Calculated properties

r²SCAN+SOC run on HfNb5 in Cmmm, at 7.5 GPa finished: volume = 17.8 Å³/atom
DFT-HSE06 run on tetragonal Ba5Ca in P4/mmm, No. 123 finished: volume = 63.2 Å³/atom
PET-OMat-S (machine-learned potential) run on orthorhombic ordered Zr0.75Ti1.25N in Imm2, No. 44 finished: volume = 13.9 Å³/atom
r²SCAN+D3(BJ) run on hexagonal ordered W0.25Mo0.75Se2 in P-6m2, No. 187, -1.5% uniaxial strain along [11-20] finished: volume = 20.3 Å³/atom